Relaxed structures from a DFT study of P on O's site in ZnO (P63mc)

They can include metastable forms, forms that only their symmetry keeps from distorting, and reference structures, such as a clean host or a free molecule. Many lattices were held, and may come from another functional. Learned potentials proposed many of the starting structures, and made any amorphous part.

A supercell with the defect (69 O, 1 P and 70 Zn atoms, net moment 1 μB), relaxed in r2SCAN:
140
Lattice="0 11.2078 -5.2115 8.0885 -8.4059 -5.2115 -8.0885 -8.4059 -5.2115" pbc="T T T"
O 0.005 -9.36 -13.648
O -0.039 -3.699 -13.61
Zn 1.625 -4.669 -13.109
Zn -0.016 -7.495 -13.008
Zn -1.637 -4.679 -13.016
Zn -3.24 -1.873 -13.035
Zn -0.005 -1.824 -13.008
Zn 3.247 -1.806 -12.98
O -0.074 -12.934 -11.058
O -3.238 -7.458 -11.077
O 1.62 -4.671 -11.105
O -3.202 -1.927 -11.064
O -4.772 0.79 -11.073
O -1.619 0.94 -11.05
O 1.625 0.936 -11.051
O 1.622 -10.274 -11.039
O -1.642 -10.212 -11.047
O -0.004 -7.478 -11.038
O 3.236 -7.479 -11.034
O -1.614 -4.694 -11.046
O 0.004 -1.86 -11.039
O 3.243 -1.846 -11.013
O 4.88 0.955 -11.048
Zn 0.011 -3.746 -10.462
Zn 3.234 -3.742 -10.468
Zn -0.187 -14.753 -10.364
Zn 1.62 -12.153 -10.422
Zn -1.696 -12.058 -10.411
Zn 0.006 -9.345 -10.416
Zn -1.621 -6.555 -10.413
Zn 1.616 -6.525 -10.45
Zn -3.226 -3.776 -10.41
Zn -4.816 -1.045 -10.405
Zn -1.628 -0.932 -10.445
Zn 1.615 -0.926 -10.416
Zn 4.873 -0.913 -10.428
Zn -6.403 1.598 -10.368
Zn -3.254 1.875 -10.441
Zn 0.003 1.868 -10.439
Zn 3.248 1.869 -10.437
Zn 6.515 1.887 -10.433
O -4.868 -6.542 -8.512
O 1.61 -6.535 -8.467
O -0.006 -3.75 -8.48
O 3.231 -3.743 -8.481
O -1.634 -0.946 -8.471
O 4.864 -0.922 -8.456
O -3.248 1.868 -8.461
O -0.006 1.872 -8.457
O 3.237 1.873 -8.456
O 6.486 1.87 -8.454
O -1.61 4.674 -8.458
O 1.626 4.678 -8.47
O 4.85 4.668 -8.456
O -1.633 -12.12 -8.436
O 1.622 -12.134 -8.441
O -3.259 -9.326 -8.443
O -0.004 -9.341 -8.439
O 3.244 -9.341 -8.438
O -1.637 -6.547 -8.439
O 4.848 -6.542 -8.435
O -6.469 -3.757 -8.433
O -3.246 -3.757 -8.436
O 6.462 -3.725 -8.44
O -4.851 -0.961 -8.433
O 1.612 -0.935 -8.439
O -6.465 1.811 -8.402
O -4.785 4.715 -8.306
Zn -0.018 -1.884 -7.866
Zn 3.251 -1.876 -7.871
Zn -1.63 0.921 -7.864
Zn 0.013 3.749 -7.851
Zn -4.872 -10.285 -7.833
Zn 1.619 -10.263 -7.818
Zn -1.637 -10.249 -7.814
Zn 4.878 -10.245 -7.813
Zn -3.27 -7.459 -7.806
Zn -0.004 -7.467 -7.836
Zn 3.223 -7.467 -7.834
Zn -4.859 -4.702 -7.795
Zn -1.613 -4.675 -7.824
Zn 1.616 -4.666 -7.844
Zn 4.844 -4.668 -7.832
Zn -6.471 -1.889 -7.801
Zn -3.23 -1.889 -7.809
Zn 6.464 -1.866 -7.806
Zn -4.827 0.904 -7.79
Zn 1.617 0.94 -7.848
Zn 4.861 0.942 -7.842
Zn -3.186 3.71 -7.776
Zn 3.232 3.743 -7.834
Zn -1.614 6.536 -7.821
Zn 1.622 6.536 -7.817
P -6.467 -7.477 -5.867
O 0.022 -7.477 -5.858
O 3.215 -7.477 -5.857
O 1.612 -4.663 -5.866
O 4.834 -4.658 -5.851
O -0.031 -1.885 -5.891
O 3.256 -1.877 -5.893
O -1.644 0.923 -5.891
O 1.604 0.933 -5.862
O 3.232 3.744 -5.859
O -0.001 3.766 -5.88
O -3.173 -7.456 -5.831
O 6.412 -7.445 -5.834
O -1.605 -4.661 -5.845
O -4.801 -4.612 -5.819
O -3.222 -1.839 -5.836
O -3.221 3.714 -5.811
O -1.633 6.516 -5.848
O 1.621 6.508 -5.839
O -0.008 9.256 -5.838
Zn 1.611 -0.976 -5.342
Zn -0.043 1.89 -5.328
Zn 3.234 1.876 -5.277
Zn -1.562 -6.524 -5.22
Zn 1.619 -6.524 -5.233
Zn 4.796 -6.52 -5.218
Zn -3.186 -3.687 -5.199
Zn 0.01 -3.73 -5.214
Zn 3.218 -3.727 -5.226
Zn -4.853 -0.94 -5.202
Zn -1.6 -0.918 -5.211
Zn 4.82 -0.903 -5.209
Zn -3.234 1.85 -5.194
Zn 1.616 4.646 -5.197
Zn -1.618 4.661 -5.198
Zn -0.012 7.399 -5.199
Zn -4.661 -6.422 -5.045
O 1.616 -1.02 -3.38
O -0.071 1.912 -3.368
O 3.236 -3.751 -3.253
O -3.219 -3.709 -3.223
O 0.003 -3.747 -3.24
O -1.587 -0.917 -3.231
Zn 1.541 0.886 -2.914
Zn 0.022 -1.876 -2.606
Zn -1.605 0.953 -2.599
Zn -0.013 3.726 -2.607

A supercell with the defect (35 O, 1 P and 36 Zn atoms, net moment 1 μB), relaxed in r2SCAN:
72
Lattice="1.6177 -8.4059 -5.2115 -1.6177 8.4059 -5.2115 9.7063 0 -5.2115" pbc="T T T"
O 8.097 -0.913 -13.622
Zn 9.734 -1.84 -13.024
Zn 8.12 0.967 -13.026
O 6.504 -1.823 -11.053
O 8.026 6.574 -11.07
O 8.075 -4.688 -11.047
O 9.697 -1.937 -11.046
O 4.88 0.891 -11.05
O 8.066 0.985 -11.042
O 6.445 3.743 -11.038
Zn 1.625 -0.973 -10.561
Zn 3.246 1.835 -10.537
Zn 9.693 -3.79 -10.406
Zn 6.524 -3.662 -10.415
Zn 4.87 -0.952 -10.383
Zn 8.134 -0.897 -10.446
Zn 6.427 1.885 -10.405
Zn 4.839 4.688 -10.4
Zn 8.011 4.748 -10.401
O 1.616 -0.997 -8.596
O -0.048 1.897 -8.593
O 3.258 1.874 -8.566
O 3.237 -3.741 -8.47
O 8.078 -0.931 -8.473
O 8.089 -6.54 -8.435
O 9.683 -3.76 -8.443
O 6.478 -3.715 -8.445
O 4.843 -0.933 -8.411
O 6.441 1.874 -8.437
O 1.626 4.621 -8.419
O 4.849 4.677 -8.429
O 8.063 4.687 -8.435
O 4.91 -6.509 -8.335
Zn 1.593 0.917 -8.093
Zn 6.512 -7.52 -7.796
Zn 8.069 -4.678 -7.798
Zn 1.611 -4.609 -7.806
Zn 4.852 -4.611 -7.793
Zn 3.201 -1.864 -7.828
Zn 6.472 -1.853 -7.801
Zn 9.66 -1.898 -7.82
Zn 4.814 0.944 -7.82
Zn 8.041 0.914 -7.82
Zn -0.016 3.706 -7.824
Zn 3.252 3.688 -7.818
Zn 6.463 3.738 -7.809
Zn 1.667 6.488 -7.808
Zn 4.861 6.544 -7.814
O 3.237 -7.492 -5.924
O 3.294 -2.005 -5.855
P 1.617 0.934 -5.858
O 8.058 0.917 -5.858
O -0.076 3.876 -5.853
O 1.617 -4.661 -5.847
O 4.885 -4.685 -5.839
O 6.467 -1.86 -5.829
O 4.877 0.947 -5.833
O 3.298 3.801 -5.838
O 1.67 6.521 -5.847
Zn 1.612 -6.555 -5.344
Zn 3.261 -3.835 -5.174
Zn 4.823 -0.942 -5.239
Zn 8.061 -0.915 -5.171
Zn 6.502 1.869 -5.191
Zn 1.62 4.656 -5.232
Zn 1.674 -1.174 -5.129
Zn 3.452 2.031 -5.053
Zn -0.172 2.081 -5.108
O 4.861 -0.95 -3.261
O 1.625 -1.026 -3.152
O -0.059 1.906 -3.153
Zn 1.609 0.911 -2.723

A supercell with the defect (69 O, 1 P and 70 Zn atoms, net moment 1 μB), relaxed in PBEsol:
140
Lattice="0 11.2078 -5.2115 8.0885 -8.4059 -5.2115 -8.0885 -8.4059 -5.2115" pbc="T T T"
O 0.004 -9.36 -13.648
O -0.044 -3.7 -13.606
Zn 1.627 -4.666 -13.117
Zn -0.016 -7.494 -13.008
Zn -1.639 -4.683 -13.015
Zn -3.242 -1.872 -13.033
Zn -0.007 -1.825 -13.008
Zn 3.247 -1.807 -12.983
O -0.073 -12.939 -11.057
O -3.235 -7.46 -11.077
O 1.619 -4.671 -11.111
O -3.204 -1.924 -11.062
O -4.776 0.794 -11.071
O -1.621 0.941 -11.051
O 1.623 0.937 -11.053
O 1.621 -10.275 -11.04
O -1.641 -10.215 -11.048
O -0.001 -7.477 -11.039
O 3.237 -7.479 -11.038
O -1.615 -4.693 -11.046
O 0.004 -1.86 -11.039
O 3.241 -1.847 -11.015
O 4.876 0.953 -11.049
Zn 1.618 -6.523 -10.45
Zn 0.011 -3.746 -10.462
Zn 3.23 -3.742 -10.467
Zn -0.187 -14.761 -10.361
Zn 1.619 -12.154 -10.422
Zn -1.694 -12.061 -10.409
Zn 0.005 -9.345 -10.417
Zn -1.618 -6.554 -10.413
Zn -3.226 -3.773 -10.409
Zn -4.82 -1.043 -10.406
Zn -1.626 -0.93 -10.443
Zn 1.615 -0.925 -10.416
Zn 4.869 -0.914 -10.428
Zn -6.41 1.602 -10.368
Zn -3.256 1.876 -10.44
Zn 0.001 1.869 -10.44
Zn 3.245 1.87 -10.438
Zn 6.511 1.886 -10.434
O -4.862 -6.539 -8.512
O 1.612 -6.535 -8.469
O -0.005 -3.75 -8.481
O 3.23 -3.745 -8.482
O -1.633 -0.945 -8.47
O 4.863 -0.926 -8.456
O -3.246 1.868 -8.461
O -0.005 1.871 -8.459
O 3.238 1.872 -8.457
O 6.484 1.867 -8.456
O -1.609 4.675 -8.456
O 1.624 4.677 -8.468
O 4.849 4.668 -8.455
O -1.635 -12.121 -8.435
O 1.62 -12.135 -8.442
O -3.26 -9.325 -8.444
O -0.005 -9.342 -8.441
O 3.241 -9.341 -8.44
O -1.633 -6.547 -8.44
O 4.85 -6.542 -8.437
O -6.47 -3.758 -8.434
O -3.243 -3.756 -8.436
O 6.463 -3.729 -8.442
O -4.851 -0.961 -8.434
O 1.613 -0.937 -8.44
O -6.465 1.812 -8.403
O -4.783 4.717 -8.314
Zn -0.017 -1.885 -7.864
Zn 3.249 -1.879 -7.868
Zn -1.628 0.922 -7.862
Zn 1.618 0.938 -7.851
Zn -4.873 -10.281 -7.829
Zn 1.618 -10.265 -7.819
Zn -1.638 -10.249 -7.813
Zn 4.876 -10.244 -7.812
Zn -3.266 -7.458 -7.807
Zn -0.001 -7.468 -7.836
Zn 3.225 -7.468 -7.834
Zn -4.858 -4.698 -7.798
Zn -1.611 -4.676 -7.823
Zn 1.616 -4.667 -7.842
Zn 4.844 -4.669 -7.832
Zn -6.471 -1.889 -7.802
Zn -3.229 -1.889 -7.81
Zn 6.464 -1.87 -7.807
Zn -4.826 0.905 -7.793
Zn 4.86 0.938 -7.842
Zn -3.188 3.711 -7.779
Zn 0.012 3.747 -7.848
Zn 3.23 3.742 -7.834
Zn -1.613 6.538 -7.818
Zn 1.619 6.537 -7.816
P -6.466 -7.475 -5.859
O 0.023 -7.476 -5.859
O 3.214 -7.476 -5.858
O 1.612 -4.662 -5.865
O 4.833 -4.658 -5.851
O -0.029 -1.882 -5.891
O 3.256 -1.877 -5.892
O -1.642 0.925 -5.889
O 1.607 0.934 -5.866
O 3.233 3.743 -5.859
O -0.002 3.762 -5.878
O -3.169 -7.457 -5.834
O 6.409 -7.448 -5.834
O -1.605 -4.661 -5.845
O -4.802 -4.607 -5.823
O -3.222 -1.839 -5.838
O -3.224 3.715 -5.813
O -1.634 6.515 -5.846
O 1.619 6.507 -5.838
O -0.013 9.255 -5.84
Zn 1.612 -0.972 -5.339
Zn -0.038 1.887 -5.323
Zn 3.237 1.875 -5.278
Zn -1.559 -6.523 -5.217
Zn 1.619 -6.522 -5.23
Zn 4.794 -6.519 -5.216
Zn -3.186 -3.685 -5.196
Zn 0.009 -3.727 -5.213
Zn 3.218 -3.726 -5.221
Zn -4.854 -0.939 -5.204
Zn -1.6 -0.917 -5.21
Zn 4.823 -0.905 -5.209
Zn -3.234 1.851 -5.195
Zn 1.615 4.644 -5.198
Zn -1.619 4.659 -5.199
Zn -0.014 7.399 -5.196
Zn -4.659 -6.419 -5.056
O 1.617 -1.014 -3.377
O -0.063 1.908 -3.363
O -3.218 -3.709 -3.223
O 0.003 -3.743 -3.24
O 3.233 -3.749 -3.25
O -1.59 -0.917 -3.232
Zn 1.551 0.889 -2.901
Zn 0.022 -1.87 -2.606
Zn -1.602 0.954 -2.598
Zn -0.012 3.723 -2.603

A supercell with the defect (69 O, 1 P and 70 Zn atoms, net moment 1 μB), relaxed in RPBE:
140
Lattice="0 11.2078 -5.2115 8.0885 -8.4059 -5.2115 -8.0885 -8.4059 -5.2115" pbc="T T T"
O 0.005 -9.361 -13.644
O -0.043 -3.698 -13.606
Zn 1.627 -4.668 -13.14
Zn -0.015 -7.496 -13.005
Zn -1.639 -4.684 -13.015
Zn -3.245 -1.873 -13.034
Zn -0.008 -1.822 -13.007
Zn 3.248 -1.799 -12.977
O -0.077 -12.93 -11.054
O -3.236 -7.456 -11.079
O 1.618 -4.671 -11.128
O -3.201 -1.933 -11.063
O -4.77 0.782 -11.074
O 1.623 -10.28 -11.035
O -1.643 -10.207 -11.042
O 0 -7.48 -11.034
O 3.236 -7.48 -11.032
O -1.614 -4.698 -11.045
O 0.004 -1.858 -11.036
O 3.244 -1.842 -11.007
O -1.623 0.946 -11.047
O 1.627 0.937 -11.049
O 4.887 0.962 -11.045
Zn 1.618 -6.516 -10.455
Zn 0.013 -3.748 -10.473
Zn 3.228 -3.744 -10.481
Zn -0.173 -14.756 -10.364
Zn 1.621 -12.161 -10.421
Zn -1.704 -12.055 -10.405
Zn 0.009 -9.349 -10.413
Zn -1.618 -6.559 -10.408
Zn -3.224 -3.782 -10.402
Zn -4.817 -1.055 -10.399
Zn -1.631 -0.928 -10.45
Zn 1.614 -0.923 -10.412
Zn 4.875 -0.907 -10.429
Zn -6.399 1.605 -10.37
Zn -3.264 1.881 -10.444
Zn 0.002 1.87 -10.441
Zn 3.251 1.871 -10.438
Zn 6.527 1.893 -10.434
O -4.874 -6.542 -8.514
O 1.609 -6.533 -8.472
O -0.007 -3.755 -8.49
O 3.23 -3.748 -8.492
O -1.639 -0.948 -8.475
O 4.867 -0.923 -8.456
O -3.252 1.868 -8.465
O -0.007 1.873 -8.458
O 3.239 1.875 -8.457
O 6.49 1.868 -8.456
O -1.611 4.675 -8.46
O 1.626 4.682 -8.471
O 4.851 4.668 -8.458
O -1.636 -12.118 -8.431
O 1.621 -12.137 -8.44
O -3.265 -9.323 -8.441
O -0.005 -9.344 -8.436
O 3.243 -9.343 -8.434
O -1.642 -6.551 -8.435
O 4.852 -6.546 -8.43
O -6.47 -3.76 -8.428
O -3.249 -3.762 -8.429
O 6.466 -3.728 -8.435
O -4.852 -0.963 -8.429
O 1.611 -0.938 -8.434
O -6.464 1.81 -8.402
O -4.779 4.719 -8.299
Zn -0.023 -1.889 -7.874
Zn 3.254 -1.883 -7.88
Zn -1.631 0.92 -7.872
Zn 1.618 0.94 -7.854
Zn 0.013 3.751 -7.854
Zn -4.88 -10.279 -7.829
Zn 1.618 -10.266 -7.816
Zn -1.643 -10.244 -7.811
Zn 4.882 -10.238 -7.809
Zn -3.28 -7.456 -7.804
Zn -0.003 -7.467 -7.84
Zn 3.22 -7.467 -7.837
Zn -4.862 -4.709 -7.789
Zn -1.611 -4.678 -7.824
Zn 1.615 -4.664 -7.848
Zn 4.843 -4.668 -7.836
Zn -6.471 -1.892 -7.797
Zn -3.23 -1.894 -7.805
Zn 6.464 -1.869 -7.802
Zn -4.825 0.902 -7.788
Zn 4.863 0.942 -7.845
Zn -3.181 3.705 -7.773
Zn 3.231 3.745 -7.835
Zn -1.613 6.537 -7.819
Zn 1.619 6.539 -7.812
P -6.464 -7.478 -5.865
O 0.025 -7.476 -5.862
O 3.214 -7.476 -5.86
O 1.611 -4.659 -5.871
O 4.832 -4.657 -5.853
O -0.034 -1.885 -5.899
O 3.26 -1.879 -5.901
O -1.647 0.922 -5.898
O 1.604 0.934 -5.867
O 3.232 3.746 -5.86
O -0.002 3.769 -5.883
O -3.175 -7.453 -5.832
O 6.417 -7.443 -5.831
O -1.605 -4.661 -5.845
O -4.8 -4.612 -5.816
O -3.221 -1.836 -5.833
O -3.22 3.711 -5.807
O -1.634 6.515 -5.846
O 1.619 6.505 -5.835
O -0.004 9.254 -5.838
Zn 1.611 -0.976 -5.358
Zn -0.043 1.89 -5.34
Zn 3.233 1.876 -5.282
Zn -1.558 -6.523 -5.221
Zn 1.62 -6.518 -5.233
Zn 4.794 -6.518 -5.219
Zn -3.182 -3.684 -5.193
Zn 0.01 -3.725 -5.21
Zn 3.216 -3.724 -5.223
Zn -4.854 -0.941 -5.199
Zn -1.596 -0.914 -5.207
Zn 4.816 -0.9 -5.206
Zn -3.233 1.846 -5.189
Zn 1.615 4.642 -5.19
Zn -1.618 4.66 -5.192
Zn -0.013 7.396 -5.193
Zn -4.667 -6.425 -5.043
O 1.616 -1.019 -3.391
O -0.068 1.913 -3.375
O 3.233 -3.748 -3.251
O -3.217 -3.704 -3.219
O 0.003 -3.742 -3.238
O -1.583 -0.914 -3.229
Zn 1.538 0.882 -2.901
Zn 0.027 -1.869 -2.602
Zn -1.596 0.956 -2.593
Zn -0.011 3.717 -2.599
